DFT results

compound; space group; system; theory; remark; result
Zr2PdAl3; P63/mmc; -; DFT-PBEsol; -; DOS within ~0.4 eV of E_F 0.841 states/eV per atom
InPdPtZr(110) surface; F-43m; 4.6 Å thick layer; mBEEF; doubtful: it includes the strain energy of another functional's geometry; γ_surf 1.25 J/m2